LDA gives a Bi-for-Ge substitution in tetragonal GeO2 (1 in 8) (remark: doubtful) a cell spin magnetic moment of 0.000 μ_B and a maximum site-projected spin moment of 0.000 μ_B. PBEsol predicts that the (110) half-Heusler NbFeSb surface (4.2 Å film) has an E_surf of 2.1 J m⁻². HSE06@PBE gives the (100) Ba2CdAs2 surface (Cmc21, no. 36) (9.1 Å film) an IP of 3.8 eV. PBE gives GaAl4As5 (R3m, no. 160) a computed direct band gap of 1.120 eV. PBE gives the (11-20) hexagonal CsMgCl3 surface (11.2 Å film) an IP of 6.8 eV. PBEsol gives Sc3In2N5 (C2/m, no. 12) a G_VRH of 120.6 GPa, a modulus of elasticity (Hill average) of 300.9 GPa, a νH of 0.247, a polycrystalline longitudinal sound velocity of 7.650 km s⁻¹ and a transverse wave speed cT in a polycrystalline solid of 4.433 km s⁻¹. LDA predicts that a sheet of MoWS4 (Cm) (3 layers) (remark: doubtful) has a CBM effective mass of 0.82 m₀. PBEsol predicts that a neutral Ti antisite on the Zr site (next to 6 Pt, 5 Si, 2 Ti and 2 Zr) in Zr3TiPt4Si4 (Pm, no. 6) (24-atom cell) has an electronic density of states near the Fermi level (within about 0.4 eV) of 0.362 states/eV per atom. SevenNet-0 (machine-learned potential) predicts that neutral interstitial C in cubic Nb3Sn (32-atom cell, Sn-rich) has an E_f of 0.4 eV. LDA predicts that rock-salt ZrN (Fm-3m) has an electronic density of states near the Fermi level (within about 0.4 eV) of 0.335 states/eV per atom. PET-OMat-S (machine-learned potential) predicts that LiBiS2 (R-3m, no. 166) has an average volume per atom of 22 Å³/atom. LDA gives the (0001) A-type Y2O3 surface (11.6 Å film) an IP of 6.7 eV. HSE06@PBE gives MgCdS2 (P3m1) a computed direct band gap of 2.910 eV. PBE+D3(BJ) gives a 2D sheet of rhombohedral SbI3 (1 layer) an IP of 6.1 eV. PBEsol gives the (11-20) surface of CaCdF4 (R-3m) (3.8 Å film) an EA of 3.1 eV. r2SCAN gives a 2D sheet of MnP2SnS6 a magnetic moment per atom of 0.5 μ_B/atom. PBEsol gives the (100) FeB-type ZrSi surface (3.5 Å film) a mean nearest-neighbour distance of 2.547 Å, a slab thickness between the outermost nuclei of 1.995 Å and a smallest interatomic separation of 2.456 Å. PBEsol gives VNiSi (F-43m, no. 216) a compression modulus of 184 GPa. r2SCAN gives an In-for-Pt substitution in SnPtSe4 (Imma, no. 74) (1 in 4) an energy of substitution of 0.2 eV. PBE gives Pt3Cu (Pmmm) an E_form of -0.1 eV atom⁻¹. PBEsol predicts that a neutral In vacancy in InGaN2 (Pmc21) (32-atom cell) has a cell spin magnetic moment of 3 μ_B and a maximum site-projected spin moment of 0.425 μ_B. rigid-ion Morse (force field) predicts that ilmenite-type MgSnO3 (R-3, no. 148) has an average volume per atom of 11 Å³/atom. PBEsol gives a thin (10-10)-oriented layer of K2RhF6 (about 10 Å thick) a lattice constant a of 4.648 Å, a b of 5.713 Å, a mean nearest-neighbour distance of 2.096 Å and a thickness between the outermost atoms of 8.113 Å. PBE predicts that the (101) MnSi2 surface (I4/mcm, no. 140) (9.0 Å film) (remark: doubtful) has a mean nearest-neighbour distance of 2.348 Å, a slab thickness between the outermost nuclei of 7.642 Å and a smallest interatomic separation of 2.232 Å.